Within r2SCAN meta-GGA, cleavage along the (11-20) plane of Y (P6_3/mmc) (cleaved between atomic layers spaced 1.84 Å apart) (remark: a lower, probably false magnetic state was set aside) is found to have an unrelaxed separation energy at an opening displacement of 0.15 Å of 0.027 J m⁻², an unrelaxed separation energy at an opening displacement of 0.3 Å of 0.100 J m⁻², an unrelaxed separation energy at an opening displacement of 0.45 Å of 0.204 J m⁻², an unrelaxed separation energy at an opening displacement of 0.6 Å of 0.327 J m⁻², an unrelaxed separation energy at an opening displacement of 0.8 Å of 0.507 J m⁻² and an unrelaxed separation energy at an opening displacement of 0.9 Å of 0.599 J m⁻². Within r2SCAN meta-GGA, brittle cleavage along a (10-10) sheet of Pd solutes occupying Ta lattice sites in NTa (P-6m2) (WC prototype, Pd coverage 2.95 nm⁻², i.e. 1 Pd per 4 primitive in-plane cells, charge-neutral supercell, cut through an interplanar gap of 1.70 Å, one face N-terminated and the other Ta-terminated) (remark: r2SCAN probably overstates the clean faces' magnetism) is found to have an unrelaxed separation energy at an opening displacement of 2.2 Å of 4.562 J m⁻² and an ideal work of separation (rigid, fully separated) of 4.795 J m⁻². Within r2SCAN meta-GGA, brittle cleavage along a (111) sheet of As solutes occupying Si lattice sites in Si (Fd-3m) (Γ_As = 3.9 nm⁻² (1 per 2 primitive 2D cells), cell charge q = 0, cleaved between atomic planes spaced by 2.36 Å) is found to have an unrelaxed separation energy at an opening displacement of 0.25 Å of 0.207 J m⁻², an unrelaxed separation energy at an opening displacement of 0.45 Å of 0.507 J m⁻², an unrelaxed separation energy at an opening displacement of 0.65 Å of 0.805 J m⁻², an unrelaxed separation energy at an opening displacement of 0.9 Å of 1.128 J m⁻², an unrelaxed separation energy at an opening displacement of 1.4 Å of 1.629 J m⁻² and an unrelaxed separation energy at an opening displacement of 2.2 Å of 1.990 J m⁻². Within r2SCAN meta-GGA, cleavage through a sheet of C on N sites in the (100) plane of TiN (Fm-3m) (2.79 C per nm² or 1 per 4 primitive cells of the plane, neutral cell, cut between atomic planes 2.12 Å apart, with Ti and N outermost on both sides) is found to have an unrelaxed separation energy at an opening displacement of 0.25 Å of 0.487 J m⁻², an unrelaxed separation energy at an opening displacement of 0.38 Å of 0.900 J m⁻², an unrelaxed separation energy at an opening displacement of 0.45 Å of 1.128 J m⁻², an unrelaxed separation energy at an opening displacement of 0.65 Å of 1.740 J m⁻², an unrelaxed separation energy at an opening displacement of 0.9 Å of 2.357 J m⁻² and an unrelaxed separation energy at an opening displacement of 1.4 Å of 3.067 J m⁻². Cleavage on the (210) plane of Mo (Im-3m) (cut between atomic planes 0.70 Å apart) was studied in r2SCAN meta-GGA (remark: r2SCAN probably overstates the clean faces' magnetism), where its unrelaxed separation energy at an opening displacement of 1.4 Å equals 4.556 J m⁻², its unrelaxed separation energy at an opening displacement of 1.9 Å equals 5.634 J m⁻², its unrelaxed separation energy at an opening displacement of 2.6 Å equals 6.517 J m⁻², its unrelaxed separation energy at an opening displacement of 3.6 Å equals 7.041 J m⁻² and its ideal work of separation (rigid, fully separated) equals 7.257 J m⁻². Within r2SCAN meta-GGA, cleavage along the (0001) plane of Si2Ta (P6_222) (C40 phase, cleavage at an interlayer spacing of 2.19 Å, mixed Ta/Si termination on both faces) is found to have an unrelaxed separation energy at an opening displacement of 1.05 Å of 3.348 J m⁻², an unrelaxed separation energy at an opening displacement of 1.4 Å of 4.194 J m⁻², an unrelaxed separation energy at an opening displacement of 1.9 Å of 4.835 J m⁻², an unrelaxed separation energy at an opening displacement of 2.6 Å of 5.127 J m⁻², an unrelaxed separation energy at an opening displacement of 3.6 Å of 5.243 J m⁻² and an ideal work of separation (rigid, fully separated) of 5.286 J m⁻². Cleavage through a sheet of Ni on Mo sites in the (001) plane of MoSi2 (I4/mmm) (C11b structure, 2.44 Ni per nm² or 1 per 4 primitive cells of the plane, neutral cell, cut between atomic planes 1.33 Å apart, with Si outermost on both sides) was studied in r2SCAN meta-GGA, where its unrelaxed separation energy at an opening displacement of 2.2 Å equals 4.053 J m⁻² and its ideal work of separation (rigid, fully separated) equals 4.397 J m⁻². Cleavage along the (001) plane of BaO3Ti (P4mm) (tetragonal perovskite structure, cut at a 1.97 Å interplanar spacing, O and Ba terminations on opposite sides) was studied in r2SCAN meta-GGA (remark: in r2SCAN the structure is unstable, or nearly so, even before it's strained; may depend on the slab's thickness), where its ideal work of separation (rigid, fully separated) equals 3.098 J m⁻². Brittle cleavage along a (10-10) sheet of Ge solutes occupying Al lattice sites in AlN (P6_3mc) (B4 structure, planar density of germanium atoms 1.62/nm², equivalent to 1 in 4 primitive cells of the plane, zero net cell charge, atomic layers 1.79 Å apart at the cleavage plane, each half ending in Al and N) was studied in r2SCAN meta-GGA, where its unrelaxed separation energy at an opening displacement of 0.25 Å equals 0.510 J m⁻², its unrelaxed separation energy at an opening displacement of 0.45 Å equals 1.252 J m⁻², its unrelaxed separation energy at an opening displacement of 0.65 Å equals 2.021 J m⁻², its unrelaxed separation energy at an opening displacement of 0.9 Å equals 2.878 J m⁻², its unrelaxed separation energy at an opening displacement of 1.4 Å equals 4.074 J m⁻² and its unrelaxed separation energy at an opening displacement of 2.2 Å equals 4.895 J m⁻². Within r2SCAN meta-GGA, cleavage on the (111) plane of Cu3Pt (Pm-3m) (L12 structure, cut between atomic planes 2.13 Å apart, with Cu and Pt outermost on both sides) is found to have an unrelaxed separation energy at an opening displacement of 0.15 Å of 0.121 J m⁻², an unrelaxed separation energy at an opening displacement of 0.3 Å of 0.401 J m⁻², an unrelaxed separation energy at an opening displacement of 0.45 Å of 0.747 J m⁻², an unrelaxed separation energy at an opening displacement of 0.6 Å of 1.101 J m⁻², an unrelaxed separation energy at an opening displacement of 0.8 Å of 1.537 J m⁻² and an unrelaxed separation energy at an opening displacement of 1.05 Å of 1.989 J m⁻².